First-principles data

We ran HISS on O_i near the a-Al2O3/a-InGa3Zn2O8 interface (4.4 Å into the amorphous InGa3Zn2O8 from interface 1, bonded to 1 In + 2 O at charge +2, bonded to 1 Ga + 1 In + 1 Zn at charge -2, Fermi level at the VBM of amorphous InGa3Zn2O8, against O2 molecules) (remark: one site in one model; not checked against measurements) and found that its E_form(q = 0) is 0.78 eV. When a germanium monovacancy near the interface of SiO2 with the (001) face of germanium (on the Ge side, 2.0 Å from interface 1, site with 4 Ge nearest neighbors, Fermi level at the Ge valence band maximum, Ge reservoir) is calculated with r2SCAN (remark: one site in one model; not converged with the cell's size; not checked against measurements), the E_form(q = 0) is 2.40 eV, the E_form(q = -1) is 2.34 eV, the E_form(q = -2) is 2.28 eV, the E_form(q = -3) is 3.07 eV and the E_form(q = -4) is 4.73 eV. We ran RPBE//rev-vdW-DF2 on CH3O* on O-precovered Mo(110), 10.7 O nm⁻² (slab cell with a surface area of 1.12 nm²) (remark: the same calculation in rev-vdW-DF2 missed its lab check on clean surfaces; the layer rearranges into a lower form than its reference; the layer has a lower arrangement that the search missed) and found that its E_form (ref. CH4(g), H2O(g), H2(g)) is 0.32 eV and its change in adsorption energy relative to the clean surface (positive = weaker binding) is 0.02 eV. When an O vacancy near the a-Al2O3/ZnO(11-20) interface (0.5 Å into the ZnO from interface 1, at a site bonded to 1 Al + 3 Zn, Fermi level at the VBM of ZnO, against O2 molecules) is calculated with HSE06 (remark: one site in one model; not checked against measurements), the E_form(q = +2) is 0.41 eV, the E_form(q = +1) is 2.73 eV and the E_form(q = 0) is 4.66 eV. When a vacant Si site near the interface between a SiO2 overlayer and Si0.75Ge0.25(110) constrained to the in-plane lattice of Si (depth 6.5 Å in Si0.75Ge0.25 from interface 2, site bonded to 2 Ge and 2 Si, EF at VBM of Si0.75Ge0.25, relative to Si) is calculated with HISS (remark: one site in one model; the defect moves or rebonds away from this site; not checked against measurements), the E_form(q = -3) is 7.40 eV. When interstitial H near the Al2O3/Al0.25Ga0.75N(0001) interface (Al0.25Ga0.75N(000-1) N-face/amorphous Al2O3, interface 2, 4.6 Å into the Al2O3, bonds to 1 O (q = +1), to 1 Al (q = -1), EF at EV of Al0.25Ga0.75N, chemical potential from H2 molecules) is calculated with HISS (remark: one site in one model; not checked against measurements), the E_form(q = 0) is 2.50 eV and the E_form(q = -1) is 4.36 eV. When substitutional La on an Si site near the amorphous La2O3/amorphous SiO2 interface (3.0 Å into the amorphous SiO2 from interface 1, at a site bonded to 4 O, Fermi level at the VBM of amorphous La2O3, against double hcp La and Si) is calculated with r2SCAN (remark: one site in one model; includes a wider rearrangement of the stack; not converged with the cell's size; not checked against measurements), the E_form(q = -1) is 0.38 eV. When Zn on Hf's site near the interface of amorphous HfO2 on amorphous In3GaZn2O8 (2.0 Å into the amorphous HfO2 from interface 1, at a site bonded to 8 O, Fermi level at the VBM of amorphous In3GaZn2O8, against hcp Zn and hcp Hf) is calculated with HISS (remark: one site in one model; not converged with the cell's size; a hybrid's energy for a metal is a doubtful reference; not checked against measurements), the E_form(q = +2) is 5.76 eV. We ran r²SCAN+rVV10//rev-vdW-DF2 on Rh(PF3) on Al/Rh-terminated RhAl(110) with 11.9 preadsorbed Al atoms/nm² (slab cell with a surface area of 1.01 nm²) (remark: the same calculation in rev-vdW-DF2 missed its lab check on clean surfaces) and found that its E_form using solid Rh and HF, PH3 and H2 gases as references is -4.87 eV and its change in adsorption energy relative to the clean surface (positive = weaker binding) is -2.41 eV. We ran HSE06 on O_i near the a-ZrO2/a-Al2O3 interface (4.9 Å deep in a-Al2O3 from interface 1, 2 Al + 1 O bonded in charge state +2, 4 Al bonded in charge state -2, EF = VBM of amorphous ZrO2, O2-molecule chemical potential) (remark: one site in one model; not converged with the cell's size; not checked against measurements) and found that its E_form(q = +2) is -0.25 eV. When Ir(cod)Cp adsorbed on Ir(211) precovered with 5.5 H per nm² (1.82 nm² cell, cod: 1,5-cyclooctadiene) is calculated with optB88-vdW//rev-vdW-DF2 (remark: the same calculation in rev-vdW-DF2 missed its lab check on clean surfaces), the formation energy (against Ir(cod)Cp(g)) is -2.31 eV and the change in adsorption energy relative to the clean surface (positive = weaker binding) is 1.65 eV. We ran HISS on O_i near the a-Al2O3/a-SiO2 interface (in a-Al2O3, 2.0 Å from interface 1, bonded to 3 Al when q = +2 and to 4 Al when q = -2, EF − E_VBM(a-Al2O3) = 0, O2 molecular reference) (remark: one site in one model; includes a wider rearrangement of the stack; the defect moves or rebonds away from this site; not converged with the cell's size; not checked against measurements) and found that its E_form(q = +2) is -1.12 eV, its E_form(q = +1) is -1.03 eV and its E_form(q = 0) is 0.76 eV.